Computed values

* the reactant complex of the gas-phase ligand exchange ReF6 + Al(CH3)2Cl → ReClF5 + Al(CH3)2F, doublet: ωB97X-D3(BJ) distance between the Re and F atoms whose bond is broken in the reaction 1.90 Å, rhenium-fluorine bond order from Mayer analysis for the bond that the reaction breaks 0.76, distance between the Al and Cl atoms whose bond is broken in the reaction 2.14 Å, aluminum-chlorine bond order from Mayer analysis for the bond that the reaction breaks 1.05, separation of the rhenium and chlorine atoms between which the reaction forms a bond 3.95 Å, Mayer bond order of the Re–Cl bond formed in the reaction 0.04
* post-reaction complex of the ligand exchange ReF6 + Al(C2H5)3 → Re(C2H5)F5 + Al(C2H5)2F in the gas phase, spin doublet: ωB97X-D3(BJ) distance between the Re and F atoms whose bond is broken in the reaction 2.12 Å, rhenium-fluorine bond order from Mayer analysis for the bond that the reaction breaks 0.39, distance between the Al and C atoms whose bond is broken in the reaction 4.23 Å, aluminum-carbon bond order from Mayer analysis for the bond that the reaction breaks 0.00, separation of the rhenium and carbon atoms between which the reaction forms a bond 2.14 Å, Mayer bond order of the Re–C bond formed in the reaction 0.98